crystal	space group	functional	spontaneous magnetization [T]
NpK3Br6	P2_1/c, monoclinic	r2SCAN+U	0.12